Calculated properties

At the B2GP-PLYP-D3(BJ)//ωB97X-D3(BJ) level, the gas-phase dissociative ionization e⁻ + HfCp(NMe2) → Hf(NMe2)⁺ + Cp + 2 e⁻ (remark: not checked against measurements) shows a thermodynamic energy threshold E_thr at 0 K of 10.05 eV.

According to r²SCAN, RhGe4 (P3121) (r2SCAN structure) has a ρλ along the a axis at constant λ of 46.5 ×10⁻¹⁶ Ω m², a ρλ along the c axis at constant λ of 21.1 ×10⁻¹⁶ Ω m² and a ρλ (constant λ, from direction-averaged σ) of 33.2 ×10⁻¹⁶ Ω m².

According to PBEsol ΔSCF on r²SCAN+rVV10 geometries, a surface Al atom (bonded to 3 O, and to C of the adsorbate; 0.5 Å above the adsorbate-free surface's top heavy atom) beside reacted AlMe2(OiPr) (split into C4H10AlO (on Al and O) and CH3 (on Al)) on clean α-Al2O3(0001) (adsorbate coverage of 0.73 per nm²) (remark: its lab check passed, but had no case like this; other products may be lower) has an Al 2p3/2 chemical shift referenced to the substrate's own Al 2p3/2 line of -0.49 eV.

According to HSE06-D3(BJ)//r²SCAN+rVV10 with a ωB97M-V cluster correction, the etch step (*O)2SiF2 + NH3(g) → (*O)SiF2(NH2) + *OH (NH3 breaking the Si-O back bond; once the site has reacted with 1 HF) on amorphous SiO2 with 4.1 OH per nm² (at the Si that starts bonded to F at 1.57, F at 1.58, O at 1.59 and O at 1.61 Å, whose 1.59 Å bond breaks, 1.45 nm² cell) (remark: r2SCAN+rVV10 missed its lab check on barriers; a higher saddle may lie on the way; one patch of a glass that a learned potential made; one site of one small amorphous model; other bonds change too; the saddle covers only part of the step; the surface is metastable, as it has a lower form) has an energy barrier from the adsorbed reactants to the transition state of 1.53 eV, an ETS (relative to separated reactants) of 0.74 eV and a backward barrier of 0.69 eV.

At the r²SCAN level, a substitutional erbium impurity at the titanium site in anatase O2Ti (remark: this charge state isn't settled) shows a distance between Er and its nearest neighbor O in the +3 charge state of 2.04 angstrom, a displacement of Er from the lattice site in charge state +3 of 0.55 angstrom, a distance between Er and its nearest neighbor O in the +1 charge state of 2.08 angstrom and a displacement of Er from the lattice site in charge state +1 of 0.14 angstrom.

At the DD-RSH-CAM level, an arsenic interstitial in rhombohedral GaInO4Zn (R3m) (remark: this charge state isn't settled) shows a distance between As and its nearest neighbor O in the +3 charge state of 1.77 angstrom and a distance between As and its nearest neighbor O in the +1 charge state of 1.80 angstrom.

At the r²SCAN+rVV10 level, antipolar orthorhombic (Pbca) HfO2 with Mg on 3.12% of the cation sites and compensating vacancies on 1.56% of the O sites (clamped to the polar phase's (001) plane at -1% biaxial strain, in its own lowest orientation, one quasi-random Hf31MgO63 cell) shows a volume per cation site of 32.61 Å³ and an average in-plane stress (positive = tensile, negative = compressive) of -3.3 GPa.

According to PBEsol, the Zr-site vacancy at the Al/Zr-terminated (111) facet of Zr3Al (L1_2) (ideal bulk termination) (remark: the same calculation in r2SCAN missed its lab check on pure metals' adatoms) has an Em of 0.87 eV and an activation energy Q for diffusion, formation plus migration, at exact stoichiometry and 300 °C of 1.78 eV.

According to PBE0-D3(BJ)/SMD//B3LYP-D4, aqueous-phase scission of the silicon–oxygen bond in Si(OH)F2-OSiH3 (a molecular model for SiO2) by the HF2⁻ ion (1 M etchant, 4 more waters treated explicitly, associative channel) (remark: this method missed its lab check) has a Gibbs free energy change at 25 °C on going from the separated reactants to transition state 4 (breaking of the Si-O bond) of 12.7 kJ/mol and a Gibbs free energy of the product complex relative to the separated reactants at 25 °C of -13.3 kJ/mol.

At the harmonic transition-state theory on RPBE//rev-vdW-DF2 level, the reaction MoF* + H* → Mo* + HF* on Mo(110) (remark: the saddle is only one stage's, and another may be higher; DFT didn't follow the whole path) shows a log10 of the forward rate coefficient in s⁻¹ per surface site at 200 °C, for unit coverages of the reactants of -6.4, a log10 of the forward rate coefficient in s⁻¹ per surface site at 300 °C, for unit coverages of the reactants of -2.7, a log10 of the forward rate coefficient in s⁻¹ per surface site at 400 °C, for unit coverages of the reactants of -0.2 and a log₁₀(k_−1/s⁻¹), reverse step, per site with θ = 1 for each reacting adsorbate, T = 300 °C of 13.1.

According to BEEF-vdW on rescaled rev-vdW-DF2 geometries, substitutional O at a site 4.4 Å below the W(110) surface (oxygen relaxes away from the ideal site) (remark: the same calculation in rev-vdW-DF2 missed its lab check on pure metals) has a substitutional formation energy E_f (μ_O from gaseous H2O minus H2, μ_W from bulk solid W) of 3.47 eV.

According to rev-vdW-DF2//r²SCAN+rVV10, the reaction Si2H6(g) → Si2H5* + H* (dissociative adsorption) at the two atoms of one dimer (bare Si and bare Si) on clean Si(001)-2×1 with a single Ge atom immediately beneath the site (periodic surface cell, 2.36 nm²) (remark: not checked against measurements) has an energy of adsorption before reaction, with negative values for bound states of -0.61 eV and an energy of reaction, from isolated reactants to product of -2.32 eV.